With PBEsol on HSE06 geometries, we obtain for a Si dangling bond (backed by three Si, a centre of the Pb family) with added F (charge 0; 0.1 Å into the Si0.75Ge0.25 from the interface; nearest its centre are F at 0.8 Å, Si at 0.8 Å and Si at 2.6 Å) in a stack of Si0.75Ge0.25(110)/SiO2 heterostructure with the Si0.75Ge0.25 epitaxially strained to Si (remark: atoms' shifts narrowly missed their lab check; one small model of the interface) an initial-state Si 2p binding-energy shift caused by the defect (one atom 4.0 Å from the defect's centre) of -0.05 eV, an initial-state Si 2p binding-energy shift caused by the defect (one atom 4.4 Å from the defect's centre) of 0.01 eV and an initial-state Ge 2p binding-energy shift caused by the defect (one atom 4.4 Å from the defect's centre) of 0.03 eV.

Calculations on an N vacancy (charge 0; spin moment 1 μB; 6.2 Å into the amorphous Si3N4 from the interface; nearest its centre are N at 1.0 Å, Si at 1.9 Å and Si at 2.1 Å) in a stack of SiO2 on Si3N4 with PBEsol on HSE06 geometries (remark: atoms' shifts narrowly missed their lab check; one small model of the interface) yield an initial-state Si 2p binding-energy shift caused by the defect (one atom 2.9 Å from the defect's centre) of -0.02 eV, an initial-state N 1s binding-energy shift caused by the defect (one atom 3.0 Å from the defect's centre) of 0.17 eV, an initial-state N 1s binding-energy shift caused by the defect (one atom 3.1 Å from the defect's centre) of 0.10 eV, an initial-state N 1s binding-energy shift caused by the defect (one atom 3.2 Å from the defect's centre, the lower in value of 2 sorts there) of -0.40 eV, an initial-state N 1s binding-energy shift caused by the defect (one atom 3.2 Å from the defect's centre, the higher in value of 2 sorts there) of -0.30 eV and an initial-state N 1s binding-energy shift caused by the defect (one atom 3.3 Å from the defect's centre, the lower in value of 2 sorts there) of -0.13 eV.

Calculations on a Si dangling bond (backed by two Si and one O) with added NH2 (charge 0; 0.2 Å into the amorphous SiO2 from the Si/SiO2 interface at the channel's upper face; nearest its centre are N at 0.2 Å, H at 1.1 Å and H at 1.1 Å) in a stack of Si(001)/SiO2/HfO2 stack with PBEsol on HSE06 geometries (remark: atoms' shifts narrowly missed their lab check; one small model of the interface) yield an initial-state Si 2p binding-energy shift caused by the defect (mean over 2 atoms 3.7 Å from the defect's centre) of 0.03 eV, an initial-state Si 2p binding-energy shift caused by the defect (one atom 3.8 Å from the defect's centre) of -0.01 eV, an initial-state Si 2p binding-energy shift caused by the defect (one atom 3.9 Å from the defect's centre) of 0.06 eV, an initial-state O 1s binding-energy shift caused by the defect (one atom 4.0 Å from the defect's centre) of 0.04 eV, an initial-state O 1s binding-energy shift caused by the defect (mean over 2 atoms 4.1 Å from the defect's centre) of 0.07 eV and an initial-state Si 2p binding-energy shift caused by the defect (one atom 4.4 Å from the defect's centre) of 0.01 eV.

Calculations on a Si dangling bond (backed by three C) with P in place of the Si (charge 0; 0.5 Å into the 4H-SiC from the interface at the Si face (0001) of 4H-SiC; nearest its centre are P at 0.0 Å, C at 1.9 Å and C at 1.9 Å) in a stack of SiO2 on the polar faces of 4H-SiC (model 3) with PBEsol on HSE06 geometries (remark: atoms' shifts narrowly missed their lab check; one small model of the interface) yield an initial-state Si 2p binding-energy shift caused by the defect (one atom 3.3 Å from the defect's centre) of 0.06 eV, an initial-state O 1s binding-energy shift caused by the defect (one atom 3.3 Å from the defect's centre) of 0.01 eV, an initial-state O 1s binding-energy shift caused by the defect (one atom 3.5 Å from the defect's centre) of 0.00 eV and an initial-state O 1s binding-energy shift caused by the defect (one atom 3.6 Å from the defect's centre) of 0.01 eV.

With PBEsol on HSE06 geometries, we obtain for a Si vacancy (charge -1; spin moment 1 μB; 0.9 Å into the Si from the interface; nearest its centre are Si at 1.3 Å, Si at 1.9 Å and O at 1.9 Å) in a stack of SiO2/Si(111) interface (remark: atoms' shifts narrowly missed their lab check; one small model of the interface; the carrier is trapped on other atoms nearby) an initial-state Si 2p binding-energy shift caused by the defect (one atom 3.9 Å from the defect's centre) of -0.34 eV, an initial-state O 1s binding-energy shift caused by the defect (one atom 3.9 Å from the defect's centre, the lower in value of 2 sorts there) of -0.32 eV, an initial-state O 1s binding-energy shift caused by the defect (one atom 3.9 Å from the defect's centre, the higher in value of 2 sorts there) of -0.26 eV and an initial-state Si 2p binding-energy shift caused by the defect (one atom 4.0 Å from the defect's centre) of -0.44 eV.

With PBEsol on HSE06 geometries, we obtain for interstitial O (charge -2; 1.1 Å into the amorphous HfO2 from the interface; nearest its centre are O at 0.0 Å, Si at 1.6 Å and Hf at 2.0 Å) in a stack of amorphous SiO2 with an amorphous HfO2 overlayer (remark: atoms' shifts narrowly missed their lab check; one small model of the interface) an initial-state Si 2p binding-energy shift caused by the defect (one atom 1.6 Å from the defect's centre) of -1.38 eV, an initial-state Hf 4f binding-energy shift caused by the defect (one atom 2.0 Å from the defect's centre) of -0.89 eV, an initial-state Hf 4f binding-energy shift caused by the defect (one atom 2.3 Å from the defect's centre) of -0.81 eV, an initial-state O 1s binding-energy shift caused by the defect (one atom 2.4 Å from the defect's centre) of -1.09 eV, an initial-state O 1s binding-energy shift caused by the defect (one atom 2.5 Å from the defect's centre, the lower in value of 2 sorts there) of -0.79 eV and an initial-state O 1s binding-energy shift caused by the defect (one atom 2.5 Å from the defect's centre, the higher in value of 2 sorts there) of -0.64 eV.

Calculations on a Si dangling bond (backed by one Ge, one O and one Si) with added O (charge +1; 0.2 Å into the Si0.75Ge0.25 from the Si0.75Ge0.25/SiO2 interface at the channel's upper face; nearest its centre are O at 0.8 Å, Si at 0.8 Å and O at 2.0 Å) in a stack of HfO2/SiO2 on Si0.75Ge0.25(001) strained to Si with PBEsol on HSE06 geometries (remark: atoms' shifts narrowly missed their lab check; one small model of the interface; the alloy is an ordered stand-in; the defect has rebonded away from its first site) yield an initial-state Si 2p binding-energy shift caused by the defect (one atom 3.2 Å from the defect's centre) of 0.89 eV, an initial-state Si 2p binding-energy shift caused by the defect (one atom 3.6 Å from the defect's centre, the lower in value of 2 sorts there) of 0.22 eV, an initial-state Si 2p binding-energy shift caused by the defect (one atom 3.6 Å from the defect's centre, the higher in value of 2 sorts there) of 0.95 eV, an initial-state O 1s binding-energy shift caused by the defect (one atom 3.7 Å from the defect's centre) of 0.15 eV, an initial-state Si 2p binding-energy shift caused by the defect (one atom 3.7 Å from the defect's centre) of 0.07 eV and an initial-state O 1s binding-energy shift caused by the defect (one atom 3.9 Å from the defect's centre) of 0.50 eV.

With PBEsol on HSE06 geometries, we obtain for a Si dangling bond (backed by one Ge, one O and one Si) (charge -1; at the Si0.5Ge0.5/SiO2 interface at the channel's lower face; nearest its centre are Si at 0.0 Å, O at 1.7 Å and Si at 2.4 Å) in a stack of HfO2/SiO2 on Si0.5Ge0.5(001) strained to Si (remark: atoms' shifts narrowly missed their lab check; one small model of the interface; the alloy is an ordered stand-in) an initial-state Si 2p binding-energy shift caused by the defect (one atom 0.0 Å from the defect's centre) of -1.00 eV, an initial-state O 1s binding-energy shift caused by the defect (one atom 1.7 Å from the defect's centre) of -0.64 eV, an initial-state Si 2p binding-energy shift caused by the defect (one atom 2.4 Å from the defect's centre) of -0.46 eV, an initial-state Ge 2p binding-energy shift caused by the defect (one atom 2.5 Å from the defect's centre) of -0.50 eV, an initial-state Si 2p binding-energy shift caused by the defect (one atom 3.3 Å from the defect's centre) of -0.35 eV and an initial-state O 1s binding-energy shift caused by the defect (one atom 3.8 Å from the defect's centre) of 0.00 eV.